First-principles data

According to r²SCAN+rVV10, a neutral Ru-on-Cu antisite defect in RuCo2Cu (I-4m2) (relative to the pure elements, supercell of 36 atoms) has a formation enthalpy of 0.58 eV.
At the PBEsol level, the neutral Ni vacancy (4-fold site) in Ni2HfGe2 (P4/nmm) (relative to the pure elements, supercell of 40 atoms) shows a formation enthalpy of 1.07 eV.